| compound | space group | theory | result |
|---|---|---|---|
| Y$_{2}$MgRh$_{4}$Sn$_{3}$ | P-4m2, #115 | r2SCAN | CIE L* 78; a* value -5; color parameter b* 3; chroma C* 6 |
| Y$_{2}$Ag$_{3}$SnS$_{6}$ | C2/m, #12 | r2SCAN | n(S 3p) per atom summed over filled states 4.8; occupied S 3p band centre relative to E$_{F}$ -3.32 eV |
| RbInO | C2/m, #12 | r²SCAN+rVV10 | avg. Bader vol. (Rb) 26.7 Å^3; avg. Bader vol. (In) 30.9 Å^3; avg. Bader vol. (O) 15.4 Å^3 |
| La$_{2}$YSn$_{2}$ | P4/mbm, #127 | r2SCAN | volume scaling exponent of the magnetic moment -0.04; K 58.4 GPa |
| SrMg$_{2}$PtGe | I4mm, #107 | r2SCAN | calculated band gap E$_{g}$ 0.0 eV |
| LaAu4Sn6 | I-42m | r2SCAN | nearest-neighbour Au–Sn distance 2.68 Å; nearest-neighbour La–Au distance 3.12 Å |
| BaRuInGa$_{2}$ | P4/mmm, #123 | r2SCAN | PDOS(E$_{F}$) of barium 5d orbitals per eV per atom of Ba 1.05; PDOS(E$_{F}$) of ruthenium 4d orbitals per eV per atom of Ru 0.79; PDOS(E$_{F}$) of indium 5s orbitals per eV per atom of In 0.004; PDOS(E$_{F}$) of indium 5p orbitals per eV per atom of In 0.33; PDOS(E$_{F}$) of gallium 4s orbitals per eV per atom of Ga 0.006; PDOS(E$_{F}$) of gallium 4p orbitals per eV per atom of Ga 0.24 |
| Hf2Te3 | P21/m | HSE06 | calculated E$_{gap}$ with SO coupling 0.00 eV |
| Ca$_{2}$CoGa$_{6}$ | P-3m1, #164 | r2SCAN | avg. Bader vol. (Ca) 13.5 Å^3; avg. Bader vol. (Co) 16.4 Å^3; avg. Bader vol. (Ga) 20.1 Å^3 |
| La$_{10}$Bi$_{3}$Te$_{3}$ | P-62m, #189 | r²SCAN+rVV10 | unscreened free-carrier plasma energy ħω_p 2.65 eV; smallest principal Drude plasma energy ħω_p 2.10 eV; lowest plasmon energy ħω_pl 11.01 eV; negative of the ratio of the real to the imaginary part of the permittivity at 633 nm 0.05; solar absorptance α$_{s}$ (opaque) 52 %; T$_{lum}$ (film thickness 10 nm) 51 % |
| SrCrVO$_{5}$ | C2/c, #15 | r²SCAN+U | ⟨q$_{Bader}$⟩(Sr) 1.65 e; ⟨q$_{Bader}$⟩(Cr) 1.92 e; ⟨q$_{Bader}$⟩(V) 2.27 e; ⟨q$_{Bader}$⟩(O) -1.17 e |
| Ta5Mo2 | C2/m | r2SCAN | ⟨q$_{Bader}$⟩(Ta) 0.26 e; ⟨q$_{Bader}$⟩(Mo) -0.64 e |